r2SCAN+rVV10//rev-vdW-DF2 predicts that the reaction cyclo[CCCH2CH2CCCH2CH2]* → cyclo[CCCH2CH2CCCH2CH]* + H* on Ir(211) (remark: not checked against measurements) has a reaction energy (each species adsorbed separately) of -0.56 eV.
HSE06-D3(BJ)//r2SCAN+rVV10 gives the reaction [C4H9S]* + HfCl4 → Cl* + [C4H9S]HfCl3 at a full inhibitor layer of butanethiol (bound by BuSH + OH* → C4H9S* + H2O; 5.7 per nm²), less one molecule per cell, on wurtzite CoO(0001) with 5.7 bridging OH per nm² (a model of native cobalt oxide) (cell footprint 1.40 nm²) (remark: not checked against measurements; from a constrained structure, not a true saddle; the constraint may raise the top; the products lie above the transition state) a transition-state energy (relative to the separated reactants) of 0.18 eV.
r2SCAN predicts that the complex formed by O-site S and Hf-site Sr in monoclinic hafnia (charge +4, at a 3-fold site of O, C1 symmetry, atom: the defect's S, with 3 O, 3 Hf and 1 Sr as neighbours) has an on-site force constant (stiffest axis, with all other atoms held) of 50.2 eV/Å², an on-site force constant (middle axis, with all other atoms held) of 44.7 eV/Å² and an on-site force constant (softest axis, with all other atoms held) of 36.8 eV/Å².
DD-r2SCAN gives vacancy-mediated N diffusion on the As sublattice in GaAs (gallium(III) arsenide) (path: the lowest for long-range travel, charge +1) (remark: a rival form or path lies close; the same calculation in r2SCAN missed its lab check) a lowest principal value of the saddle's elastic dipole less the ground state's orientation average (positive if it expands the crystal) of -3.5 eV, a middle principal value of the saddle's elastic dipole less the ground state's orientation average (positive if it expands the crystal) of 3.2 eV and a highest principal value of the saddle's elastic dipole less the ground state's orientation average (positive if it expands the crystal) of 13.2 eV.
B2GP-PLYP-D3(BJ)//ωB97X-D3(BJ) gives the gas-phase dissociative electron attachment e⁻ + GaMe2(NEt2) → GaMe(NEt2)⁻ + CH3 (remark: not checked against measurements) a thermochemical threshold energy at 0 K of 2.01 eV.
HSE06 predicts that an O vacancy (charge +1; the missing O was bonded to 3 In and 1 Ga; nearest metals In at 2.0 Å, In at 2.3 Å, In at 2.5 Å, Ga at 2.7 Å and Zn at 3.5 Å) in InGaZnO4 (amorphous, low density, 4.75 g/cm³) (remark: not checked against measurements; a learned potential made the glass) has an energy relative to the mean of the two neighbouring charge states (positive if this form is never stable) of 0.30 eV.
scalar-relativistic LDA gives a pair of neutral Ga and Pt atoms in vacuum (ΔE = E_pair − ΣE_atom, lowest electronic state identified) (remark: not checked against measurements) an interaction energy (0.8 Å apart) of 483.2 eV and an interaction energy (0.9 Å apart) of 293.2 eV.
rev-vdW-DF2 predicts that the surface reaction MoCl5(ads) + B(ads) → MoCl4(ads) + BCl(ads) on Mo(321) (remark: this method puts whole depositions too far uphill) has a reaction energy (each species adsorbed separately) of -0.39 eV.